compound	space group	theory	result
HfPd2Au2	C2/m	r2SCAN meta-GGA	reflectance (450 nm) 49 %; reflectance (550 nm) 52 %; reflectance (633 nm) 50 %; reflectance (650 nm) 49 %
monoclinic VOF$_2$	C2, No. 5	r2SCAN+U	elastic constant (C44) 65.1 GPa; elastic constant (C55) 32.2 GPa; elastic constant (C66) 34.0 GPa; elastic constant (C15) 27.8 GPa; elastic constant (C25) 1.0 GPa; elastic constant (C35) 2.5 GPa
CsKSiSeS2	C2/m	r2SCAN+rVV10	nearest neighbours (Si–S) 2.08 Å; nearest neighbours (Si–Se) 2.22 Å; nearest neighbours (K–S) 3.17 Å; nearest neighbours (Cs–S) 3.51 Å
trigonal CsKPbF$_6$	P312, No. 149	r2SCAN meta-GGA	hole mass (in the ab plane) 17 m_e; hole mass (along c) 8.9 m_e
BaMg5	F-43m	r2SCAN meta-GGA	interband ε2 (0.5 eV) 103; interband ε2 (0.75 eV) 43; interband ε2 (1 eV) 58; interband ε2 (1.25 eV) 39; interband ε2 (1.5 eV) 28; interband ε2 (2 eV) 12
orthorhombic La$_2$PdAu$_3$	Pmm2, No. 25	r2SCAN meta-GGA	resistivity times mean free path along worst axis 18.9 ×10⁻¹⁶ Ω m²
rhombohedral CaLaAsS	R3m, No. 160	r2SCAN+rVV10	mean Bader basin volume (Ca) 14.2 Å³; mean Bader basin volume (La) 22.1 Å³; mean Bader basin volume (As) 37.0 Å³; mean Bader basin volume (S) 33.1 Å³
triclinic C$_{10}$H$_6$F$_4$I$_2$N$_2$S	P$\bar{1}$, No. 2	r2SCAN+rVV10	electron density of states mass 3.0 m_e; effective density of conduction states at 300 K 1.3e+20 per cm³; distance to the next conduction band 0.37 eV; hole mass 5.4 m_e; hole density of states mass 4.0 m_e; effective density of valence states at 300 K 2e+20 per cm³